First-principles data

Crystal; Space group; System; Method; Remark; Result
VPt₃; Pm3̄m, no. 221; Na_{Pt}, substituted fraction x = 1/24; PBEsol; -; "electronic density of states near the Fermi level (within about 0.4 eV) 0.972 states/eV per atom; spin polarization around the Fermi energy 70.16 %; total spin moment per cell 10.62 μB; highest spin moment of any atom 1.501 μB"
La4LuScO9; Cm; N substituting for O (site 1 of 9), 1 in 18; r2SCAN; -; "total spin moment per cell 1 μB; highest spin moment of any atom 0.774 μB"
MoSi2-type Au₂Al; -; Sn_{Al}, substituted fraction x = 1/16; PBEsol; -; electronic density of states near the Fermi level (within about 0.4 eV) 0.243 states/eV per atom
Zr₇TiN₈; P4/mmm, no. 123; V_{Zr}⁰ (site 2 of 3), relative to the pure elements, supercell of 32 atoms; PBEsol; doubtful; formation energy 3.8 eV
(110)-oriented HfPdCuIn surface; F4̄3m, no. 216; 13.6 Å thick film; r2SCAN; -; specific surface energy 1.6 J/m^2
(101̄0)-oriented Y₃PtPd₂Sn₃ surface; P6̄2m, no. 189; 6.4 Å thick film; HSE06; -; calculated band gap 0.0 eV
(100)-oriented MgAg₃ZnGa surface; P2₁/m, no. 11; 14.8 Å thick film; r2SCAN-L; doubtful; electronic density of states near the Fermi level (within about 0.2 eV) 0.365 states/eV per atom
Mn3PtN; P-4m2; neutral Mn vacancy (site 1 of 2), 40-atom cell; r2SCAN; -; "electronic density of states near the Fermi level (within about 0.4 eV) 0.416 states/eV per atom; spin polarization around the Fermi energy -1.09 %; total spin moment per cell 5.309 μB; highest spin moment of any atom 3.538 μB"